First-principles data

- alpha-YSF (P4/nmm): GAM static relative permittivity 20.6
- rock-salt burnt lime, +0.8% biaxial strain in the (111) plane: DFT (LDA) static relative permittivity 15.2 [measured: unstrained CaO (Fm-3m): static permittivity = 11.6]